Simulation summary

| Formula | Theory | Remark | Enthalpy change from the separated reactants to the singlet activated complex at 298 K [kJ mol⁻¹] |
|---|---|---|---|
| gas-phase oxidative addition of HI to Pt(PF3)3 to form PtHI(PF3)3 | r2SCAN-D4//ωB97X-D3(BJ) | the same calculation in ωB97M-V missed its lab check on activation energies; a lower saddle may exist; part of the path wasn't followed, so the barrier may be higher | -20.0 |